DFT-r2SCAN predicts that Ag8Ru8O27 in P1 has a formation energy per atom of -0.74 eV atom⁻¹.